Crystal  Symmetry  Case  Theory  Remark  Result
thermal ALD of NiAl on Al/Ni-terminated NiAl(110) from Ni(tmeda)Cl2, then Al(CH3)3, then H2  -  doses: 10 Pa for 2 s then 100 Pa for 10 s then 100 Pa for 10 s, with 5 s purges, tmeda: tetramethylethylenediamine  a mean-field microkinetic model on r²SCAN+rVV10//rev-vdW-DF2 (worse than guessing on published processes)  this model missed its lab check; the model has no sink for the precursor's carbon, so any that stays limits growth; the precursor may be bound too weakly, as this method favours another spin; self-limited growth, off the film's composition, with solid C favoured; the amount may depend on the film's assumed reach  net growth per cycle (GPC) of Al at 400 °C 5.5 atoms/nm²; net growth per cycle (GPC) of Ni at 400 °C 2.4 atoms/nm²
a-Al₂O₃ (7.2 OH/nm²)  -  reaction O-H* + Ru(EtCp)2 → O-Ru(EtCp)* + EtCpH (Ru(EtCp)2 = bis(ethylcyclopentadienyl)ruthenium) at a full inhibitor layer of acetic acid (bound by AcOH + OH* → C2H3O2* + H2O; 5.4 per nm²), less one molecule per cell,, in-plane cell area 1.11 nm², pressure of the gas 10 Pa  transition-state theory on optB88-vdW//r²SCAN+rVV10  not checked against measurements; from a constrained structure, not a true saddle; one patch of a glass that a learned potential made; the reference layer relaxed to a lower form; the slab has a lower form; with estimated vibrations  Arrhenius E_a of the reaction from the adsorbed state at 250 °C 2.47 eV; log10 of the rate constant from the adsorbed state in s⁻¹ at 250 °C -11.9; log10 k_r (reverse reaction, k_r in s⁻¹) at 250 °C 7.1; log10 of the reaction probability at 250 °C -20.0
gas-phase reaction InCl2(OPh) → InCl2 + OPh  -  -  a collision-limit estimate on PBE0-D3(BJ)  not checked against measurements  log10 of an upper bound on the high-pressure rate constant in s⁻¹ at 200 °C -3.6; log10 of an upper bound on the high-pressure rate constant in s⁻¹ at 300 °C 0.4; log10 of an upper bound on the high-pressure rate constant in s⁻¹ at 400 °C 3.2
a-HfO₂ (6.7 OH/nm²)  -  reaction O-H* + HfCp(NMe2)3 → O-Hf(C5H5)(NMe2)2* + HNMe2 (HfCp(NMe2)3 = (cyclopentadienyl)tris(dimethylamido)hafnium) at a full inhibitor layer of methanethiol (bound by MeSH + OH* → CH3S* + H2O; 3.3 per nm²), less one molecule per cell,, in-plane cell area 1.19 nm², pressure of the gas 10 Pa  transition-state theory on r²SCAN+rVV10  not checked against measurements; a spectator ligand has slipped on or left its metal; one patch of a glass that a learned potential made; with estimated vibrations  log10 of the net rate per site in s⁻¹ at 150 °C, for this reaction in the absence of competing ones 3.6; log10 of the net rate per site in s⁻¹ at 250 °C, for this reaction in the absence of competing ones 2.1; log10 of the net rate per site in s⁻¹ at 350 °C, for this reaction in the absence of competing ones 1.0
InGaZnO₄ (IGZO)  P2/m  Al-on-Ga substitution paired with the O self-interstitial, Ga and Zn ordered in rows, charge +1, C1 but nearly Cs symmetry, local vibrational mode: the highest of 3, mainly a stretch of O-O  r2SCAN meta-GGA  its lab check passed, but had no case like this; a nearby empty level may soften the modes too much  change in harmonic vibrational frequency upon ¹⁸O labeling of the ¹⁶O atom of the defect -29.8 cm⁻¹; Δω_harm (¹⁶O → ¹⁸O, one O at 1.34 Å from the defect O) -30.1 cm⁻¹
amorphous In-Ga-Zn oxide (In:Ga:Zn = 1:1:2)  -  O atom (bonded to 2 In and 2 Zn; 2.73 Å from the defect) at an O vacancy holding two H (charge +2; as one H on metal and a hydroxyl; the missing O was bonded to 1 In, 1 Ga and 2 Zn; nearest metals In at 2.0 Å, Zn at 2.2 Å, Zn at 2.4 Å, Ga at 2.6 Å and Zn at 3.5 Å)  LAK on r²SCAN geometries  such values missed their lab check; a learned potential made the glass; includes a lasting rearrangement of the glass  nuclear quadrupole coupling constant C_Q of ¹⁷O -1.61 MHz
gaseous Mo(NH3)  -  name: amminemolybdenum  PBE0-D3(BJ)//ωB97X-D3(BJ)  not checked against measurements; a ground state's spin is unsure; the ion is at best metastable  adiabatic electron affinity 0.28 eV
gas-phase protolytic ligand exchange between WCl₅ and HN(CH₃)₂ forming W(N(CH₃)₂)Cl₄ and HCl  -  -  r²SCAN-D4//ωB97X-D3(BJ)  the same calculation in ωB97M-V missed its lab check on transition metals' reaction enthalpies; strong spin-orbit coupling is left out  enthalpy change of the reaction at 298 K -28.3 kJ/mol
bond scission in SiHCH₃* giving CH₃* and SiH* on C49-TiSi₂(021) terminated by Si atoms (lattice constants a < c < b)  -  -  harmonic transition-state theory on rev-vdW-DF2  this method missed its lab check on barriers  log10 of the forward rate constant in s⁻¹ at 200 °C 0.3; log10 of the forward rate constant in s⁻¹ at 300 °C 2.5; log10 of the forward rate constant in s⁻¹ at 400 °C 4.0; log10 of the site-normalized backward rate constant in s⁻¹ at unit coverages, 300 °C -1.2
CH on Si-precovered Ir(111) (16.5 Si/nm²)  -  supercell area of 1.03 nm²  rev-vdW-DF2  the surface itself rearranges; the layer rearranges into a lower form than its reference; the layer has a lower arrangement that the search missed; the layer is metastable  shortest adsorbate-to-substrate C–Si bond distance 1.89 Å; internal C-H bond length of the adsorbate 1.10 Å
gas-phase reaction MoCl5 + Si(OCH3)(OSiH3)3 → Mo(CH3O)Cl4 + SiCl(OSiH3)3  -  second reactant: a molecular model of a methoxy group; surface modeled: silica  ωB97X-D3(BJ)  -  activation entropy ΔS‡ at 298 K and 1 bar for the doublet pathway from isolated reactants -249.8 J/(mol K); ZPVE term in the enthalpy barrier for the doublet channel with respect to infinitely separated reactants 6.5 kJ/mol
hydroxylated wurtzite ZnO(0001), with 5.6 bridging OH per nm²  -  Cl atom (bonded to Zn of the surface) of reacted AlMe2Cl (split into C2H6Al (on O) and Cl (on Zn)), coverage 0.92 per nm²  PBEsol ΔSCF on r²SCAN+rVV10 geometries  its lab check passed, but had no case like this; the slab has an unscreened polarization field; the slab's own field lowers the top's lines by roughly 0.2 eV against the substrate's; other products may be lower  Cl 2p3/2 BE (vs. E_vac of the adsorbate-free surface, one-point calibration to experiment) 201.64 eV